{"compound": "MgSiAs2", "space_group": "No. 33", "method": "PBE", "remark": "doubtful: it includes the strain energy of another functional's geometry", "formation energy per atom [eV per atom]": -0.31}